| compound | space group | theory | remark | E_mix (ref. ScAg and MgAg, both Pm-3m) [meV atom⁻¹] |
|---|---|---|---|---|
| Mg3ScAg4 | Im-3m, #229 | revTPSS | doubtful: it includes the strain energy of another functional's geometry | 51.67 |